When Ti2NbMn3 (space group P4/mmm, no. 123) is calculated with DFT-LDA, the E_f is -0.26 eV atom⁻¹.